First-principles data

| compound | system | theory | remark | result |
|---|---|---|---|---|
| the reaction CH3CHOH* → CH3CHO* + H* on Ir(111) | - | r²SCAN+rVV10//rev-vdW-DF2 | not checked against measurements | reaction energy with each species adsorbed separately -0.05 eV |
| dissociation of adsorbed POF3 into adsorbed PF2O and F on Rh(211) | - | optB88-vdW//rev-vdW-DF2 | not checked against measurements | reaction energy with each species adsorbed separately -1.02 eV |
| SiI2* → SiI* + I* step on the Ni-terminated δ-Ni2Si(100) slab (axes b < a < c) | - | optB88-vdW//rev-vdW-DF2 | not checked against measurements; a bond is so stretched that an adsorbate may be little more than its pieces | reaction energy with each species adsorbed separately -0.34 eV |
| Cu2O(100) slab with 5.6 bridge-bonded OH per nm² (native Cu oxide model) | reaction [C2H3O2]* + MoCl5 → Cl* + [C2H3O2]MoCl4* at a full inhibitor layer of acetic acid (bound by AcOH + OH* → C2H3O2* + H2O; 5.6 per nm²), simulation cell cross-section 1.43 nm² | r²SCAN+rVV10 | not checked against measurements | reaction energy from the separated reactants to the adsorbed products -1.35 eV |
| Ru(0001) with 1.0×10¹⁴ cm⁻² Cl adsorbed on the terrace | etch step *RuOCl2 + *Cl → RuOCl3(g) (the Ru is an adatom, and takes Cl from the terrace), 1.01 nm^2 surface supercell | rev-vdW-DF2//r²SCAN+rVV10 | not checked against measurements; the open-shell product is less sure | ΔE to the separated products 5.95 eV; desorption energy of the gas-phase product from its most stable adsorbed configuration found 5.73 eV |
| elementary step SiF2* + * → SiF* + F* on NbSi2(10-12) with Si termination | - | r²SCAN+rVV10//rev-vdW-DF2 | not checked against measurements | reaction energy with each species adsorbed separately -0.33 eV |
| the reaction CCC* → C2* + C* on Mo(321) | - | rev-vdW-DF2 | not checked against measurements | reaction energy with each species adsorbed separately -0.41 eV |
| a-Si3N4 with an areal density of 4.3 per nm² for NH2 and 4.3 per nm² for NH | reaction [CH3O3S]* + MoCl5 → Cl* + [CH3O3S]MoCl4 at a full inhibitor layer of methanesulfonic acid (bound by MeSO3H + NH2* → CH3SO3* + NH3; 3.4 per nm²), less one molecule per cell,, simulation cell cross-section 1.16 nm² | HSE06-D3(BJ)//r²SCAN+rVV10 | not checked against measurements; its edge-sharing tetrahedra may be unusually reactive; one patch of a glass that a learned potential made; the slab has a lower form | reaction energy from the separated reactants to the separated products 0.57 eV |